[a collision-limit estimate on ωB97M(2)//PBE0-D3(BJ)] gas-phase reaction TaCl4(NEtMe) → TaCl4 + NEtMe (remark: not checked against measurements): upper limit of log10 k∞ (k∞ in s⁻¹) at 200 °C = -15.8, upper limit of log10 k∞ (k∞ in s⁻¹) at 300 °C = -9.7, upper limit of log10 k∞ (k∞ in s⁻¹) at 400 °C = -5.4
[harmonic transition-state theory on RPBE//rev-vdW-DF2] elementary step CH₃CHCH* + * → CH₃CCH* + H* on Al₃Ta(110) with Al termination: log10 kf(200 °C) in s⁻¹ = -1.9, log10 kf(300 °C) in s⁻¹ = 0.5, log10 kf(400 °C) in s⁻¹ = 2.2, log10 of the reverse rate coefficient in s⁻¹ per surface site at 300 °C, for unit coverages of the reacting species = 7.3
[r²SCAN+rVV10] bare Cu(111) surface, reaction HfCp(NMe2)3 → C11H22HfN3* + H* (by C-H scission; HfCp(NMe2)3 = (cyclopentadienyl)tris(dimethylamido)hafnium) at a full inhibitor layer of pyridine (bound by pyridine → C5H4N* + ½ H2; 4.7 per nm²), simulation cell cross-section 1.48 nm² (remark: the inhibitors move aside, over an unknown barrier): dTS(C–H), reacting atoms = 1.91 Å, dTS(H–Cu), reacting atoms = 2.23 Å, dTS(C–Cu), reacting atoms = 4.02 Å
[ωB97M-V/SMD//B3LYP-D4] first transition state in the aqueous cleavage of the Ge-Ge bond of GeH2(GeH3)-GeH3 (a cluster model of germanium) by OH⁻, 3 further explicit waters, etchant at 1 mol/L, direct path with no adduct; at this point: Ge-O forms, Ge-Ge breaks and H transfer (remark: the vibrations don't confirm a saddle): Ge-Ge Wiberg bond order (bond to the leaving group) = 0.30, IAO-derived charge of the germanium center = 0.57 e, net atomic charge of the leaving Ge from IAO population analysis = -0.30 e, Ge-O WBO (bond being formed) = 0.55
[HISS] H at an interstitial site in amorphous InGaZnO₄ formed by cooling at 3 K/ps, site-averaged (remark: a learned potential made the glass; not checked against measurements; in r2SCAN it would probably ionise first at some sites): lowest Em for one H jump from metal to metal, charge -1 = 0.73 eV
[DFT (LDA)] a parallel bilayer of MoSe2 sliding from AbA BcB to AbA CaC stacking, under a vertical pressure of 2 GPa, sites lettered from the bottom, anions in capitals (remark: not checked against measurements): shear domain wall energy (Frenkel-Kontorova model) = 1.377 eV/nm, Frenkel-Kontorova tensile soliton energy = 2.190 eV/nm, Frenkel–Kontorova width of a tensile-type domain wall = 4.16 nm
[r²SCAN with HSE06 band edges] Al7BN8 [Cm], As on B's site, an ordered alloy (remark: a further charge may be stable): highest thermodynamically stable charge state = 2 e, minimum stable charge q_min = -2 e
[ωB97M-V//r²SCAN+rVV10] hexafluoroacetylacetone (enol) adsorbed on fluorinated monoclinic HfO2(001), with 7.6 bridging F per nm², coverage 0.95 per nm², reacted: split into C5HO2F6 (on Hf) and H (on O), 1 O-H bond opened (remark: not checked against measurements; one of several forms of this termination; the surface is metastable, as it has a lower form; other products may be lower): reactive adsorption energy from the gas (negative if exothermic) = -1.85 eV
[ωB97M-V with measured sublimation enthalpies and rev-vdW-DF2's formation energy of the solid] reaction Al(CH3CH(CH2)CH3)3(g) + Co(Me-amd)2(g) → CoAl(s) + CH3CH(CH3)CH3(g) + 2 CH3C(CH2)CH3(g) + 1/4 CH3CCH(g) + 13/4 CH3CN(g) + 3/4 HCN(g) + 15/4 H2(g), Me-amd: N,N'-dimethylacetamidinate (remark: this method missed its lab check): ΔH_rxn(298 K) = 2.41 eV
[HSE06 on r²SCAN geometries] amorphous indium gallium zinc oxide with an atomic ratio of In:Ga:Zn = 1:4:1, O atom (neighbours Ga at 1.81 Å (which has 3 O), Ga at 1.93 Å (5 O), Zn at 2.07 Å (5 O), Ga at 2.28 Å (5 O); 3.01 Å from the defect) at an O vacancy (charge +1; the missing O was bonded to 2 Ga and 1 Zn; nearest metals Ga at 1.8 Å, Ga at 1.9 Å, Zn at 2.2 Å, Zn at 3.6 Å and Zn at 3.7 Å) (remark: a learned potential made the glass; this form is never the stable one in HSE06): s-projected atomic spin population (PAW sphere) = 0.003 electrons, p component of the local spin magnetization in the PAW sphere = 0.047 electrons
[r²SCAN+rVV10] free-standing (001) slab of polar orthorhombic (Pca21) ZrO₂ with 6 cation layers, polar along c, 2 F⁻_ads (positive face) and 2 F_O (negative face) per 27 Å² surface cell, polarity labels refer to the as-cut slab (remark: not checked against measurements; the film left that phase as it relaxed, and what it became depends on the search): average metal–fluorine bond distance for F bonded to 2 cations at the positively poled surface = 2.15 Å, mean net Bader charge of F coordinated to 2 metal atoms at the positive polar face = -0.76 e, average metal–oxygen bond distance for O bonded to 2 cations at the positively poled surface = 1.97 Å, mean net Bader charge of O coordinated to 2 metal atoms at the positive polar face = -1.23 e, average metal–oxygen bond distance for O bonded to 3 cations at the positively poled surface = 2.11 Å, mean net Bader charge of O coordinated to 3 metal atoms at the positive polar face = -1.31 e
[ωB97M-V//ωB97X-D3(BJ)] gaseous OsF3, name: osmium trifluoride: cation energy change on optimisation from the neutral molecule's geometry = -0.71 eV, energy change on structural relaxation of the anion after vertical electron attachment = -0.49 eV
[detailed balance with unit sticking on r²SCAN+rVV10//rev-vdW-DF2] cod adsorbed on Al/Ir-terminated IrAl(110), cod: 1,5-cyclooctadiene (remark: the same calculation in rev-vdW-DF2 missed its lab check on binding energies): desorption rate constant at 200 °C, log10(k/s⁻¹) = -4.2, desorption rate constant at 300 °C, log10(k/s⁻¹) = -0.2, desorption rate constant at 400 °C, log10(k/s⁻¹) = 2.6
[RPBE ΔSCF on r²SCAN+rVV10 geometries] bare W(110), C atom (bonded to H, N and C, and to 2 W of the surface) of intact adsorbed pyridine, coverage 0.88 per nm² (remark: its lab check passed, but had no case like this): C 1s core-electron binding energy (CEBE) from EF on a scale anchored to one measured line = 285.24 eV
[B2GP-PLYP-D3(BJ)//ωB97X-D3(BJ)] gas-phase dissociative ionization e⁻ + HfMe(OMe) → HfMe + OCH3⁺ (rearranged) + 2 e⁻ (remark: not checked against measurements): 0 K thermochemical threshold energy = 12.46 eV
[r²SCAN-D4/SMD//B3LYP-D4] Si–Si cleavage step involving two HF molecules in aqueous silicon etching (cluster model SiH(SiH₃)₂-SiH₃), extra explicit H2O: 3, etchant: 1 mol/L, preassociated, mechanism: associative (remark: this method missed its lab check; the change with temperature is unreliable): log10 k (Eyring, per bond, k in s⁻¹, 80 °C, 1 M preassociated etchant) = -8.2
[ωB97X-D3(BJ)] gas-phase ligand exchange MoH2Cp2 + Al(CH3)3 → MoH(CH3)Cp2 + AlH(CH3)2: ΔrS(298 K, 1 bar) = -2.2 J/(mol K), zero-point energy correction to the reaction enthalpy = 2.2 kJ/mol
[transition-state theory on rev-vdW-DF2//r²SCAN+rVV10] bare Ru(0001), reaction [C7H5O]* + HfCp(NMe2)3 → NMe2* + [C7H5O]Hf(C5H5)(NMe2)2* (HfCp(NMe2)3 = (cyclopentadienyl)tris(dimethylamido)hafnium) at a full inhibitor layer of benzaldehyde (bound by benzaldehyde → C7H5O* + ½ H2; 2.5 per nm²), less one molecule per cell,, 1.57 nm² cell, gas at 10 Pa (remark: not checked against measurements; an unconfirmed saddle; the product can fall back, so it assumes a further step that takes 1 s; with estimated vibrations): log₁₀ of the net reaction rate per surface site (s⁻¹) at 150 °C, side reactions ignored = -11.0, log₁₀ of the net reaction rate per surface site (s⁻¹) at 250 °C, side reactions ignored = -10.3, log₁₀ of the net reaction rate per surface site (s⁻¹) at 350 °C, side reactions ignored = -10.4
[r²SCAN with HSE06 band edges] β-N₄Si₃, arsenic-for-silicon substitution (remark: such peaks were too low in GaN; this method missed its lab check on levels): peak emission energy Eem for electron capture at charge 0 (if radiative) = 0.96 eV
[rev-vdW-DF2 on r²SCAN+rVV10 geometries] hydrogenated a-SiCN containing 39 atom % H (Si₃₆N₂₂C₂₈H₅₄ supercell), one Ar atom (remark: not checked against measurements; the glass is a bond-switching model): solution energy at the most stable site (relative to the free gas, negative if bound, median of 5 cells) = -0.21 eV
[hybrid DFT (HSE06)] cubic O₃Y₂ [Ia-3, cubic], silicon-for-oxygen substitution (remark: the host's gap may be too narrow): trap level Et − Ev (4+/3+) = 3.32 eV, trap depth Ec − Et (4+/3+) = 2.33 eV, trap level Et − Ev (0/2-) = 4.85 eV, trap depth Ec − Et (0/2-) = 0.80 eV
[hybrid DFT (HSE06)] V_O near the a-Al₂O₃/a-InGaZn₄O₇ interface, site in the amorphous Al₂O₃ film, 3.0 Å off interface 1, CN = 3 (Al) (remark: one site in one model; one charge is only metastable; includes a wider rearrangement of the stack; not converged with the cell's size; this method missed its lab check; includes rebonding): charge transition level above the a-InGaZn₄O₇ VBM for 0 → +1, at the fixed geometry of the initial charge state = 0.10 eV, relaxation energy after the vertical transition from charge 0 to +1 = 2.47 eV, configuration-coordinate difference ΔQ between the +1 and 0 charge states = 14.4 amu^½ Å
[LAK ΔSCF on r²SCAN geometries] amorphous indium gallium zinc oxide with an atomic ratio of In:Ga:Zn = 3:1:1, In atom (neighbours O at 2.06, 2.10, 2.13 and 2.17 Å; H at 1.85 Å; nearest metal Ga at 3.10 Å; 1.85 Å from the defect) at an O vacancy holding one H (charge +1; as H on metal; the missing O was bonded to 2 In and 1 Zn; nearest metals In at 1.9 Å, In at 2.2 Å, Zn at 3.0 Å, Ga at 3.2 Å and In at 3.7 Å) (remark: not checked against measurements; a learned potential made the glass; includes a lasting rearrangement of the glass; without the cell's charged background, about 0.2 eV higher per unit of positive charge): In 3d chemical shift in binding energy, referenced to the average of all In sites in the defect-free film = -0.21 eV
[HSE06-D3(BJ)//r²SCAN+rVV10] trimethylsilylated α-cristobalite SiO₂(101) with 2.4 OSiMe3 and 2.4 OH per nm², etch step (*O)Si(CH3)3 + FNO(g) → (*O)SiF(CH3)2 + CH3(NO)(g) (FNO replacing CH3), 1.63 nm^2 surface supercell (remark: not checked against measurements): adsorption energy of the reactant in the initial state, negative when bound = -0.10 eV, ΔE (separated reactants → separated products) = -2.00 eV, reaction energy from the separated reactants to the separated products, at the best site found = -2.25 eV
[PBE0-D3(BJ)] gas-phase reaction MoCl6 → MoCl5 + Cl: enthalpy of bond dissociation at 298 K = 128.3 kJ/mol, ΔS_rxn at 298 K and 1 bar = 155 J/(mol K)
[r²SCAN+rVV10] Ge(110) covered with hydrogen except at the reacting site, band of the rock of GeH3 bonded to Ge (2 modes per cell) at the reacting site before the step GeH3* → GeH* + H2(g) (at two bonded surface atoms (Ge-GeH3 and Ge-H)), supercell cross-section 1.4 nm² (remark: not checked against measurements; this method's intensities are noisy on Si and Ge, and weak ones by twofold or more): IR band intensity per simulation cell (electric field along the surface normal) = 1.7 km/mol
[hybrid DFT (HSE06)] diamond cubic Si [Fd-3m, cubic], indium-gallium pair (In_Si–Ga_Si), charge -1, spin 1/2, about C3v symmetry, nucleus: Si with 4 Si at 2.35 to 2.36 Å, 3.65 Å from the atom with the most spin, mean of 3 alike: ∫(ρ↑ − ρ↓) dV over the atom's Voronoi cell = 0.031 electrons, s-projected spin magnetization within the atom's PAW sphere = 0.003 electrons, integrated p spin density inside the atomic PAW sphere = 0.011 electrons, Nd↑ − Nd↓ in the atom's PAW sphere = 0.001 electrons
[r²SCAN+rVV10] free-standing wurtzite (P6_3mc) AlN(0001) slab with 4 cation layers, bare, faces named by its polarization as cut (remark: not checked against measurements; the film left that phase as it relaxed, and what it became depends on the search): average metal–nitrogen bond distance for N bonded to 3 cations at the positively poled surface = 1.79 Å, mean net Bader charge of N coordinated to 3 metal atoms at the positive polar face = -2.40 e
[harmonic transition-state theory on r²SCAN+rVV10//rev-vdW-DF2] SiH₂Cl(a) → SiHCl(a) + H(a) on the Si-terminated (112) face of the tetragonal polymorph of WSi₂ (remark: the same calculation in rev-vdW-DF2 missed its lab check on barriers): log10 kf(200 °C) in s⁻¹ = 6.4, log10 kf(300 °C) in s⁻¹ = 7.3, log10 kf(400 °C) in s⁻¹ = 8.0, log10 of the reverse rate coefficient in s⁻¹ per surface site at 300 °C, for unit coverages of the reacting species = 3.2
[HSE06 (partly with r²SCAN force constants) + T-matrix and Boltzmann transport] zinc-blende InAs [F-43m], Sn on As's site, charge -1, no free-carrier scattering, 1e20 defects/cm³, 300 K, relaxation-time approximation (remark: the same calculation in r2SCAN missed its lab check on dopants that give free carriers; the defect's scattering is probably a little low): cut-off frequency below which phonon modes account for 50% of the lattice heat conduction = 1.0 THz, MFP below which phonons contribute 50% of the lattice thermal conductivity = 450 nm
[harmonic transition-state theory on RPBE//rev-vdW-DF2] the reaction Ti(CH3CH(CH3)O)4(NH3)* → Ti(CH3CH(CH3)OH)(CH3CH(CH3)O)3(NH2)* on N/Ti-terminated TiN(100) (remark: only an estimate, as no saddle converged): log10 kf(200 °C) in s⁻¹ = -0.4, log10 kf(300 °C) in s⁻¹ = 2.0, log10 kf(400 °C) in s⁻¹ = 3.7, decadic logarithm of the backward rate coefficient in s⁻¹ at 300 °C = 1.9
[r²SCAN on r²SCAN+rVV10 geometries] Mo(110), with half a layer of O in threefold hollows (2×1), C atom (bonded to 3 H and Si; one of 3 alike) of intact adsorbed SiMe3(OMe), coverage 0.89 per nm² (remark: at best metastable, as a reacted form is lower): Q_Bader of C (ground state) = -0.81 e, q_Bader(C) with the core hole (hole charge included) = -1.48 e, number of electrons gained by the adsorbate on core-hole formation from Bader analysis, which overestimates the charge transfer = 0.23, difference between the highest and lowest initial-state C 1s shifts of like atoms = 0.07 eV